Calculated properties

wurtzite Al<sub>0.67</sub>Sc<sub>0.33</sub>N doped with 16.7% B on the cation sites ((0001) film under -3% biaxial strain, one quasirandom Al<sub>24</sub>Sc<sub>16</sub>B<sub>8</sub>N<sub>48</sub> supercell, lowest of the unconstrained polarization-reversal paths found, 48 f.u. reversed) was studied in HSE06 on r2SCAN+rVV10 geometries (remark: not checked against measurements; the path passes a structure below both polar states), where its polarization switching barrier equals 16.8 meV per formula unit.
Within GGA-PBEsol, Hf<sub>0.5</sub>Zr<sub>0.5</sub>O<sub>2</sub>:Ce (Pca2₁, Ce on 9.38% of cation sites) (stress-free, one Zr<sub>15</sub>Hf<sub>14</sub>Ce<sub>3</sub>O<sub>64</sub> SQS, homogeneous ferroelectric reversal, oxygen shifting across the cation planes via the Pbcm phase) (remark: not checked against measurements) is found to have a polarization switching barrier of 148.4 meV per formula unit, an energy of the switched state relative to the initial state, with the dopant sites unchanged of 0.1 meV per formula unit and a spontaneous polarization P<sub>s</sub> (half the switched charge along c) of 70.0 μC cm⁻².
Within GGA-PBEsol, wurtzite AlN doped with 33.3% Dy on the cation sites (stress-free, one Al<sub>32</sub>Dy<sub>16</sub>N<sub>48</sub> SQS, homogeneous ferroelectric reversal along the path through the layered-hexagonal nonpolar reference) (remark: not checked against measurements) is found to have a polarization switching barrier of 184.3 meV per formula unit, an energy of the switched state relative to the initial state, with the dopant sites unchanged of 1.9 meV per formula unit and a spontaneous polarization P<sub>s</sub> (half the switched charge along c) of 106.5 μC cm⁻².
Within r2SCAN+rVV10, ZrO<sub>2</sub>:Ti (Pca2₁, Ti on 6.25% of cation sites) (Zr<sub>30</sub>Ti<sub>2</sub>O<sub>64</sub> SQS (one configuration), (001) film strained biaxially by 0%, collective polarization reversal, anions crossing the cation planes, Pbcm-mediated) (remark: not checked against measurements) is found to have a polarization switching barrier of 120.7 meV per formula unit, an energy of the switched state relative to the initial state, with the dopant sites unchanged of 0.1 meV per formula unit and a spontaneous polarization P<sub>s</sub> (half the switched charge along c) of 68.5 μC cm⁻².
Within GGA-PBEsol, wurtzite AlN doped with 4.17% Cr on the cation sites (unstressed, one Al<sub>46</sub>Cr<sub>2</sub>N<sub>48</sub> SQS, +P to −P along the lowest unconstrained path located, 48 f.u. switched) (remark: not checked against measurements) is found to have a polarization switching barrier of 92.9 meV per formula unit.
La,F-codoped polar orthorhombic HfO<sub>2</sub> (Pca2₁) with La on 6.25% of cation sites and F on 3.12% of anion sites (unstressed, one Hf<sub>30</sub>La<sub>2</sub>O<sub>62</sub>F<sub>2</sub> SQS, +P to −P along the lowest unconstrained path located, 32 f.u. switched) was studied in DFT-LDA (remark: not checked against measurements), where its polarization switching barrier equals 51.0 meV per formula unit.
Within r2SCAN meta-GGA, polar orthorhombic (Pca21) ZrO<sub>2</sub> with Ca on 3.12% of the cation sites and compensating vacancies on 1.56% of the O sites (Zr<sub>31</sub>CaO<sub>63</sub> SQS (one configuration), (111) film strained biaxially by -1%, collective polarization reversal, anions crossing the cation planes, Pbcm-mediated) (remark: not checked against measurements) is found to have a polarization switching barrier of 138.6 meV per formula unit, an energy of the switched state relative to the initial state, with the dopant sites unchanged of 0.3 meV per formula unit and a spontaneous polarization P<sub>s</sub> (half the switched charge along c) of 65.5 μC cm⁻².
Within HSE06 on r2SCAN+rVV10 geometries, polar orthorhombic (Pca21) HfO<sub>2</sub> with Mn on 6.25% of the cation sites and compensating vacancies on 3.12% of the O sites (unstressed, one Hf<sub>30</sub>Mn<sub>2</sub>O<sub>62</sub> SQS, +P to −P along the lowest unconstrained path located, 32 f.u. switched) (remark: not checked against measurements) is found to have a polarization switching barrier of 41.1 meV per formula unit.
Within r2SCAN meta-GGA, polar orthorhombic (Pca21) Hf<sub>0.5</sub>Zr<sub>0.5</sub>O<sub>2</sub> with Mg on 3.12% of the cation sites and compensating vacancies on 1.56% of the O sites ((111) film, -2% biaxial strain, Zr<sub>16</sub>Hf<sub>15</sub>MgO<sub>63</sub> SQS cell, homogeneous polarization switching with polar and spacer layers interchanged) (remark: not checked against measurements) is found to have a polarization switching barrier of 43.2 meV per formula unit, an energy of the switched state relative to the initial state, with the dopant sites unchanged of 25.0 meV per formula unit and a spontaneous polarization P<sub>s</sub> (half the switched charge along c) of 51.0 μC cm⁻².
wz-ZnO:Li,Ga with 8.33% Li and 8.33% Ga as percentages of all cation sites (stress-free, one Zn<sub>40</sub>Li<sub>4</sub>Ga<sub>4</sub>O<sub>48</sub> SQS, homogeneous ferroelectric reversal along the path through the layered-hexagonal nonpolar reference) was studied in GGA-PBEsol (remark: not checked against measurements), where its polarization switching barrier equals 84.2 meV per formula unit, its energy of the switched state relative to the initial state, with the dopant sites unchanged equals 0.5 meV per formula unit and its spontaneous polarization P<sub>s</sub> (half the switched charge along c) equals 85.1 μC cm⁻².
Within DFT-LDA, ZrO<sub>2</sub> (Pca2₁) ((111) film, biaxial strain ε = +3%, uniform switching, tetragonal pathway) (remark: not checked against measurements; the tetragonal structure is no minimum here, so the path may pass by others) is found to have a polarization switching barrier of 16.9 meV per formula unit and a spontaneous polarization P<sub>s</sub> (half the switched charge along c) of 47.1 μC cm⁻².
wurtzite-type Al<sub>0.67</sub>Sc<sub>0.33</sub>N containing Si at 12.5% of cation sites and charge-balancing cation vacancies at 4.17% of cation sites (unstressed, one Al<sub>24</sub>Sc<sub>16</sub>Si<sub>6</sub>N<sub>48</sub> SQS, +P to −P along the lowest unconstrained path located, 48 f.u. switched) was studied in DFT-LDA (remark: not checked against measurements), where its polarization switching barrier equals 34.6 meV per formula unit.
Within DFT-LDA, In-doped wurtzite AlN with In on 8.33% of cation sites, filling adjacent (0001) planes one after another (σ = 0, Al<sub>44</sub>In<sub>4</sub>N<sub>48</sub> cell, uniform +P → layered hexagonal → −P switching) (remark: not checked against measurements) is found to have a polarization switching barrier of 241.7 meV per formula unit, an energy of the switched state relative to the initial state, with the dopant sites unchanged of 0.0 meV per formula unit and a spontaneous polarization P<sub>s</sub> (half the switched charge along c) of 134.6 μC cm⁻².
wz-GaN:Mg,Ta with 25% Mg and 12.5% Ta as percentages of all cation sites (unstressed, one Ga<sub>30</sub>Mg<sub>12</sub>Ta<sub>6</sub>N<sub>48</sub> SQS, +P to −P along the lowest unconstrained path located, 48 f.u. switched) was studied in HSE06 on r2SCAN+rVV10 geometries (remark: not checked against measurements), where its polarization switching barrier equals 71.1 meV per formula unit.
polar orthorhombic (Pca21) ZrO2 with Mg on 3.12% of the cation sites and compensating vacancies on 1.56% of the O sites ((111) film at -1% biaxial strain, one quasi-random Zr31MgO63 cell, uniform polarization reversal with oxygen crossing the cation planes, through Pbcm) was studied in DFT-LDA (remark: not checked against measurements), where its polarization switching barrier equals 123.0 meV per formula unit, its energy of the switched state relative to the initial state, with the dopant sites unchanged equals 0.0 meV per formula unit and its spontaneous polarization P<sub>s</sub> (half the switched charge along c) equals 64.7 μC cm⁻².
Within GGA-PBEsol, polar orthorhombic (Pca21) Hf0.5Zr0.5O2 with Ga on 6.25% of the cation sites and compensating vacancies on 1.56% of the O sites ((001) film at 0% biaxial strain, one quasi-random Hf15Zr15Ga2O63 cell, uniform polarization reversal with oxygen crossing the cation planes, through Pbcm) (remark: not checked against measurements) is found to have a polarization switching barrier of 144.0 meV per formula unit, an energy of the switched state relative to the initial state, with the dopant sites unchanged of 6.5 meV per formula unit and a spontaneous polarization P<sub>s</sub> (half the switched charge along c) of 70.4 μC cm⁻².
Within DFT-LDA, polar orthorhombic (Pca21) ZrO2 with Cd on 3.12% of the cation sites and compensating vacancies on 1.56% of the O sites (stress-free, one quasi-random Zr31CdO63 cell, uniform polarization reversal through the tetragonal structure) (remark: not checked against measurements) is found to have a polarization switching barrier of 27.9 meV per formula unit, an energy of the switched state relative to the initial state, with the dopant sites unchanged of 9.0 meV per formula unit and a spontaneous polarization P<sub>s</sub> (half the switched charge along c) of 51.7 μC cm⁻².
Pca2₁ ZrO<sub>2</sub> with Sc on 6.25% and Ta on 6.25% of the cation sites (mechanically free, single SQS configuration Zr<sub>28</sub>Sc<sub>2</sub>Ta<sub>2</sub>O<sub>64</sub>, uniform polarization flip, spacer layers turn polar and polar layers turn into spacers) was studied in r2SCAN meta-GGA (remark: not checked against measurements; another path to the same state is lower), where its polarization switching barrier equals 64.5 meV per formula unit.
wz-Al<sub>0.75</sub>Sc<sub>0.25</sub>N:Ca,Zr with 4.17% Ca and 4.17% Zr as percentages of all cation sites (stress-free, one Al<sub>32</sub>Sc<sub>12</sub>Zr<sub>2</sub>Ca<sub>2</sub>N<sub>48</sub> SQS, homogeneous ferroelectric reversal along the path through the layered-hexagonal nonpolar reference) was studied in DFT-LDA (remark: not checked against measurements), where its polarization switching barrier equals 65.1 meV per formula unit, its energy of the switched state relative to the initial state, with the dopant sites unchanged equals 17.7 meV per formula unit and its spontaneous polarization P<sub>s</sub> (half the switched charge along c) equals 108.0 μC cm⁻².
Within GGA-PBEsol, Pca2₁ HfO<sub>2</sub> with Zr on 25% of cation sites, the dopants filling neighbouring cation planes one after another along a (Hf<sub>24</sub>Zr<sub>8</sub>O<sub>64</sub> cell relaxed to zero stress, spatially uniform P reversal passing through the tetragonal configuration) (remark: not checked against measurements) is found to have a polarization switching barrier of 68.9 meV per formula unit, an energy of the switched state relative to the initial state, with the dopant sites unchanged of 0.0 meV per formula unit and a spontaneous polarization P<sub>s</sub> (half the switched charge along c) of 54.5 μC cm⁻².
Within GGA-PBEsol, Al-doped ferroelectric orthorhombic HfO<sub>2</sub> (Pca2_1, 12.5% of cation sites) with charge-compensating vacancies on 3.12% of the O sites and the dopants successively filling adjacent cation planes perpendicular to the a axis (crossing pathway (O through the cation planes, via Pbcm), uniform ferroelectric switching in a Hf<sub>28</sub>Al<sub>4</sub>O<sub>62</sub> supercell at zero stress) (remark: not checked against measurements) is found to have a polarization switching barrier of 183.5 meV per formula unit, an energy of the switched state relative to the initial state, with the dopant sites unchanged of 43.2 meV per formula unit and a spontaneous polarization P<sub>s</sub> (half the switched charge along c) of 82.1 μC cm⁻².
polar orthorhombic (Pca21) ZrO<sub>2</sub> with Mg on 9.38% of the cation sites and compensating vacancies on 4.69% of the O sites (stress-free, one Zr<sub>29</sub>Mg<sub>3</sub>O<sub>61</sub> SQS, homogeneous ferroelectric reversal, oxygen shifting across the cation planes via the Pbcm phase) was studied in HSE06 on r2SCAN+rVV10 geometries (remark: not checked against measurements; a more distorted form of the stress-free polar phase is lower), where its polarization switching barrier equals 166.1 meV per formula unit.
Hf<sub>0.75</sub>Zr<sub>0.25</sub>O<sub>2</sub> (Pca2₁) (stress-free, one Hf<sub>24</sub>Zr<sub>8</sub>O<sub>64</sub> SQS, homogeneous ferroelectric reversal, oxygen shifting across the cation planes via the Pbcm phase) was studied in r2SCAN meta-GGA (remark: not checked against measurements), where its polarization switching barrier equals 171.6 meV per formula unit and its spontaneous polarization P<sub>s</sub> (half the switched charge along c) equals 68.9 μC cm⁻².
Within HSE06 on r2SCAN+rVV10 geometries, polar orthorhombic (Pca21) ZrO2 with Y on 6.25% of the cation sites and compensating vacancies on 1.56% of the O sites (stress-free, one quasi-random Zr30Y2O63 cell, lowest unconstrained path found for polarization reversal in 32 formula units) (remark: not checked against measurements) is found to have a polarization switching barrier of 27.3 meV per formula unit.
wurtzite GaN in which Mg replaces 2.08% of the cations and O replaces 2.08% of the anions (unstressed, one Ga<sub>47</sub>MgN<sub>47</sub>O SQS, +P to −P along the lowest unconstrained path located, 48 f.u. switched) was studied in r2SCAN meta-GGA (remark: not checked against measurements), where its polarization switching barrier equals 111.2 meV per formula unit.
polar orthorhombic (Pca21) ZrO<sub>2</sub> with Gd on 6.25% of the cation sites and compensating vacancies on 1.56% of the O sites ((111) film under 0% biaxial strain, one quasirandom Zr<sub>30</sub>Gd<sub>2</sub>O<sub>63</sub> supercell, lowest of the unconstrained polarization-reversal paths found, 32 f.u. reversed) was studied in r2SCAN meta-GGA (remark: not checked against measurements), where its polarization switching barrier equals 16.4 meV per formula unit.
wurtzite GaN doped with 16.7% Y on the cation sites ((0001) film under -3% biaxial strain, one quasirandom Ga<sub>40</sub>Y<sub>8</sub>N<sub>48</sub> supercell, lowest of the unconstrained polarization-reversal paths found, 48 f.u. reversed) was studied in GGA-PBEsol (remark: not checked against measurements), where its polarization switching barrier equals 93.1 meV per formula unit.
Within HSE06 on r2SCAN+rVV10 geometries, polar orthorhombic (Pca21) ZrO<sub>2</sub> with Al on 6.25% of the cation sites and compensating vacancies on 1.56% of the O sites (stress-free, one Zr<sub>30</sub>Al<sub>2</sub>O<sub>63</sub> SQS, homogeneous ferroelectric reversal, oxygen shifting across the cation planes via the Pbcm phase) (remark: not checked against measurements) is found to have a polarization switching barrier of 158.0 meV per formula unit.
Within DFT-LDA, polar orthorhombic (Pca21) HfO<sub>2</sub> with B on 6.25% of the cation sites and compensating vacancies on 1.56% of the O sites (unstressed, one Hf<sub>30</sub>B<sub>2</sub>O<sub>63</sub> SQS, uniform polarization inversion, polar → tetragonal → reversed polar) (remark: not checked against measurements; the tetragonal structure is distorted) is found to have a polarization switching barrier of 82.3 meV per formula unit, an energy of the switched state relative to the initial state, with the dopant sites unchanged of 16.2 meV per formula unit and a spontaneous polarization P<sub>s</sub> (half the switched charge along c) of 50.7 μC cm⁻².
wurtzite GaN doped with 8.33% La on the cation sites ((0001) film under -2% biaxial strain, one quasirandom Ga<sub>44</sub>La<sub>4</sub>N<sub>48</sub> supercell, lowest of the unconstrained polarization-reversal paths found, 48 f.u. reversed) was studied in r2SCAN+rVV10 (remark: not checked against measurements), where its polarization switching barrier equals 93.7 meV per formula unit.
Within DFT-LDA, polar orthorhombic (Pca21) Hf<sub>0.5</sub>Zr<sub>0.5</sub>O<sub>2</sub> with Fe on 18.8% of the cation sites and compensating vacancies on 4.69% of the O sites (mechanically free, single SQS configuration Hf<sub>13</sub>Zr<sub>13</sub>Fe<sub>6</sub>O<sub>61</sub>, uniform polarization flip, spacer layers turn polar and polar layers turn into spacers) (remark: not checked against measurements; an electronic state is unsure) is found to have a polarization switching barrier of 61.2 meV per formula unit and an energy of the switched state relative to the initial state, with the dopant sites unchanged of 45.6 meV per formula unit.
Within GGA-PBEsol, polar orthorhombic (Pca21) HfO<sub>2</sub> with Ba on 3.12% of the cation sites and compensating vacancies on 1.56% of the O sites ((001) film under +3% biaxial strain, one quasirandom Hf<sub>31</sub>BaO<sub>63</sub> supercell, lowest of the unconstrained polarization-reversal paths found, 32 f.u. reversed) (remark: not checked against measurements) is found to have a polarization switching barrier of 40.5 meV per formula unit.